Computed values

Mg2Pt3O8 (space group P63mc) by HSE -> theoretical least direct gap 2.93 eV